Calculated properties

near-interfacial C atom occupying one Si site in a stack of SiO2 on the polar planes of 4H-SiC, 2.3 Å deep in a-SiO2 on C-face 4H-SiC (000-1), interface 2, 4 O neighbours | HSE (remark: one site in one model; one charge is only metastable; includes a wider rearrangement of the stack; this method missed its lab check; includes rebonding) | vertical transition level for charge +1 to 0 above the VBM of 4H-SiC 1.85 eV | relaxation energy after the vertical transition from charge +1 to 0 1.96 eV | mass-weighted atomic displacement on charge capture or emission, ΔQ (+1/0) 12.8 amu^½ Å